With r²SCANh, we obtain for Li4Mg2GeSi3Te4S8 in P1 an E_form of -0.96 eV/atom.
Calculations on Li2Hf3N4 in Immm with r²SCAN yield an E_form of -1.55 eV/atom.
Calculations on NiV2O6 in P-1 with r²SCAN yield an E_form of -2.24 eV/atom.
With r²SCAN, we obtain for Y2Ge2O7 in P41212 an E_form of -2.85 eV/atom.
Calculations on CaZr(AsO4)(PO4) in I-4m2 with r²SCAN yield an E_form of -2.73 eV/atom.
With r²SCAN, we obtain for HgAl4O7 in C2/c an E_form of -2.76 eV/atom.
With r²SCAN, we obtain for Ta2Pd in P4/nmm an E_form of -0.27 eV/atom.
With r²SCAN, we obtain for KMg3SbTe2 in P63/mmc an E_form of -0.93 eV/atom.
Calculations on LiY7Ni7TiF40 in P1 with r²SCAN+U yield an E_form of -3.47 eV/atom.
With r²SCAN+rVV10, we obtain for K3ScF6 in C2/c (no spin) an E_form of -3.60 eV/atom.
With r²SCAN, we obtain for Sc4C3 in I-43d an E_form of -0.64 eV/atom.
Calculations on Te3SO12 in P-1 with r²SCAN yield an E_form of -0.97 eV/atom.
With r²SCAN, we obtain for Pd2PtS in Cmcm an E_form of -0.24 eV/atom.
With r²SCAN, we obtain for Ni26Pt4Au2GaGe30B in Pm an E_form of -0.24 eV/atom.
With r²SCAN+rVV10, we obtain for Ce2TeI2 in R-3m an E_form of -1.61 eV/atom.
With r²SCAN, we obtain for Ba3SnS5 in I4/mcm an E_form of -1.82 eV/atom.